We ran LDA on a neutral Sn_Si center in ordered Sn0.5Ge1.5SiN4 [#44] (28-atom simulation cell) and found that its calculated maximum bandgap in the neighbourhood of the Fermi energy is 1.987 eV and its calculated highest occupied to lowest unoccupied eigenvalue gap is 1.987 eV.

When a (0001) film of Ag (about 14 Å thick, with nickel in place of the outermost silver) is calculated with PBE, the mean NN distance is 2.763 Å, the distance between the outermost atomic planes is 11.35 Å and the substituent–host nearest-neighbor distance in the film is 2.676 Å.

We ran PBE on ordered Zr0.25Hf0.5Ti0.25O2 [#21] and found that its mean interatomic distance between hafnium and its 6 nearest neighbouring atoms is 2.082 Å.

We ran PBE+D3(BJ) on a sheet of PtTaAs2Br2 [#6] (1L) (remark: doubtful) and found that its work function Φ is 4.81 eV.

We ran optB88-vdW on the (110) face of Pt3Ir [#123] (7.9 Å thick film) and found that its average DOS within approximately ±0.2 eV of the Fermi level is 1.603 states/eV per atom.

When a sheet of ordered W0.5Mo0.5S1.5Se0.5 [#8] (thickness of 2 layers) is calculated with PBE+D3(BJ) (remark: doubtful), the conduction band minimum below the vacuum level is 4.65 eV.

When the (11-20) face of ZnK4PAs [#160] (14.1 Å thick film) is calculated with PBEsol, the calculated energy band gap is 0.48 eV.

When the (010) face of Ca2Si2As3Br3 [#8] (8.2 Å thick film) is calculated with LDA, the calculated energy band gap is 1.12 eV.

We ran MACE-MPA-0 (machine-learned potential) on ordered PbTe0.125S0.125Se0.75 [#10] and found that its V/N is 30.5 Å³/atom.

When the (010) face of Mo2Nb [#69] (11.3 Å thick film) is calculated with PBEsol, the surface energy per unit area is 2.87 J/m^2.

We ran PBE on the (110) face of antifluorite Na2S [#225] (9.3 Å thick film) and found that its calculated minimum direct energy gap is 2.328 eV.

We ran PBE on the (100) surface of LiC [Immm] (9.1 Å film) and found that its ionisation energy is 5.99 eV.

When the (110) face of sinoite (Si2N2O) (18.9 Å thick film) is calculated with HSE06@PBE, the conduction band minimum below the vacuum level is 2.50 eV.

Measurements on SiO2 (amorphous) find an ionisation energy of 9.4 eV. When the (001) face of keatite (SiO2) (9.1 Å thick film) is calculated with PBEsol, the ionisation energy is 7.92 eV.

We ran PBEsol on a neutral V_Ge center in Mg2GeHfO6 [#146] (40-atom simulation cell) and found that its total magnetization of the cell is 4 Bohr magnetons and its maximum local spin moment is 0.487 Bohr magnetons.

When the (100) face of tetragonal ZrO2 (3.6 Å thick film) is calculated with HSE06@PBE, the ionisation energy is 7.44 eV.

When MgO (phase not stated) is measured, the formation enthalpy is -3.1181 eV/atom (298 K, macrocrystalline). We ran SevenNet-0+D3(BJ) (machine-learned potential) on wurtzite MgO and found that its formation enthalpy is -2.73 eV per atom.

We ran PBE on MoRb4Se3S [#160] and found that its magnetization M is 0.22 μB per atom.

When TlYGe [#63] is calculated with PBE, the lattice constant a is 4.708 Å, the cell parameter along the b axis is 10.30 Å, the c is 6.085 Å, the ρ_calc is 8.236 g cm⁻³, the mean NN distance is 3.020 Å and the minimum interatomic distance is 3.009 Å.

We ran LDA on a neutral Cd interstitial in ZnCdIn4O8 [F-43m] (28-atom cell, from the pure elements) (remark: doubtful: it includes the strain energy of another functional's geometry) and found that its formation energy is 2.46 eV.

When Na2PdH4 [I4/mmm] is calculated with HSE06@PBE, the calculated energy band gap is 3.48 eV.

We ran PBE on N substituting for C (next to 6 Ta) in Ta4NbC5 [C2/m] (1 in 15) and found that its substitutional energy is -0.75 eV.

We ran PET-OMAD-S (machine-learned potential) on the (110) face of NiRb2F6 [#225] (8.9 Å thick film) and found that its surface energy per unit area is 0.17 J/m^2.

When Al2Ir [#123] is calculated with PBE, the lattice constant a is 4.286 Å and the c is 2.817 Å.